Computed values

PBEsol predicts that the (110) facet of Ba2Sr2Zn [I4/mmm] (8.7 Å thick) has a surface energy of 0.42 J/m2. r2SCAN+D3(BJ) predicts that a Ta(Nb) center (site 2 of 2) in aluminium niobate (AlNbO4) [P2] (8.33% Ta substitution) (remark: doubtful: the cell isn't fully relaxed) has a computed widest gap near the Fermi level of 3.872 eV and a computed gap between filled and empty levels of 3.872 eV. r²SCAN predicts that the (010) facet of Sr2ScBiO6 [P21/c] (11.6 Å thick) has a surface energy of 1.29 J/m2. OFR2 predicts that W4ZrTiMo2S16 [Amm2] has a computed band gap of 0.00 eV. MGGAC gives KPrO2 [R-3m] a net moment of 0.50 μB/atom. PBEsol gives a V(Al)^{0} center (8-fold site) in CaFe2Al3 [Cmcm] (supercell of 24 atoms) a mean outward shift of the defect site's first shell of neighbours of -0.040 Å and a largest shift of a host atom of 0.416 Å. HISS gives the (100) facet of Ag2GaBS4 [I-4] (5.5 Å thick) an electron affinity of 3.20 eV. r2SCAN+rVV10 predicts that a V(Bi)^{0} center in Hf3Zr3GaBi2 [P-62m] (27-atom simulation cell, with respect to the elemental phases) has a defect formation energy of 4.22 eV. PBEsol predicts that an In(W) center in scheelite-type barium tungstate (substitution level 1/8) has a net spin moment of the cell of 3 μB and a largest spin moment on one atom of 0.550 μB. HSE12 gives the (11-20) facet of RbKZn2P2 [P-3m1] (8.1 Å thick) an electron affinity of 1.88 eV. r²SCAN predicts that ilmenite-type ZnGeO3 [R-3] has a lattice constant a of 4.976 Å and a lattice constant c of 13.87 Å. Experiment gives it a = 4.957, c = 13.86 Å (ilmenite type, high-pressure phase). PBEsol predicts that Co3Ag3Cu [R3m] has a lattice constant a of 2.667 Å, a lattice constant c of 45.65 Å, a density of 9.989 g/cm³, a mean distance to the nearest neighbour of 2.582 Å and a shortest distance between two atoms of 2.369 Å. r2SCAN+SOC predicts that Ta5V5Ge6 [Amm2] has a density of states within about 0.4 eV of the Fermi level of 0.582 states/eV per atom. BLYP+D3(BJ) gives RbCa2Cl5 [Immm] a computed smallest direct gap of 4.895 eV. r²SCAN predicts that a Cd(In) center (6-fold site) in brownmillerite barium indate (substitution level 1/8) has a substitution energy of 2.68 eV. PBEsol gives K2MgGeS4 [I-42m] a bulk modulus of 29 GPa. r²SCAN predicts that YNi2GeP [I4mm] has a lattice constant a of 3.934 Å and a lattice constant c of 9.612 Å. r²SCAN predicts that MgScHf [P4/nmm] has a density of states within about 0.2 eV of the Fermi level of 0.853 states/eV per atom. HSE06 gives La2AgF8 [C2/m] a density of states within about 0.4 eV of the Fermi level of 0.240 states/eV per atom. LDA gives the (10-11) facet of Co2PtNi2 [R-3m] (6.7 Å thick) a density of states within about 0.2 eV of the Fermi level of 1.485 states/eV per atom, a spin polarisation near the Fermi level of -71.64 % and a largest spin moment on one atom of 1.933 μB. DD-r2SCANH predicts that IrAsTe [P213] has a computed widest gap near the Fermi level of 1.349 eV and a computed gap between filled and empty levels of 1.349 eV. PBEsol predicts that the (110) facet of FeCoPdNi [P4mm] (5.4 Å thick) has a net moment of 1.48 μB/atom. HSE06 gives a Ni(Fe) center in Fe2TlS2 [I4/mmm] (substitution level 1/10) a density of states within about 0.4 eV of the Fermi level of 0.335 states/eV per atom. PBEsol predicts that the (110) facet of Ca2La3Ir2 [C2/m] (11.2 Å thick) has a surface energy of 0.89 J/m2. rVV10 gives Zr2Fe8SiGe3 [Amm2] (remark: doubtful: it includes the strain energy of another functional's geometry) an energy of formation of -0.25 eV/atom. HSE06 predicts that a neutral Pt-on-Ga antisite (site 2 of 3) in Sr2Rh3PtGa4 [P-4m2] (30-atom cell, from the pure elements) (remark: doubtful: it includes the strain energy of another functional's geometry) has a defect formation energy of 0.84 eV. HSE06 gives a neutral Mg vacancy (site 3 of 4) in Mg4Ni5Sn6 [Cm] (45-atom cell) a density of states within about 0.4 eV of the Fermi level of 0.371 states/eV per atom. TM gives Hf3Zn3N [Fd-3m] (remark: doubtful: it includes the strain energy of another functional's geometry) an energy of formation of -0.79 eV/atom. r2SCAN+D3(BJ)-ATM gives Y8RuCu2 [C2/m] a volume of 25.4 Å³/atom. HSE06 gives the (100) surface of LaPtPdAl2 [P4/nmm] (4.4 Å film) a work function of 2.94 eV. HSE06 gives the (110) surface of HfSeTe [F-43m] (11.0 Å film) an electron affinity of 4.97 eV. r²SCAN predicts that the (10-10) surface of Mg3Y4Bi [R-3m] (7.7 Å film) has a density of states within about 0.2 eV of the Fermi level of 1.056 states/eV per atom.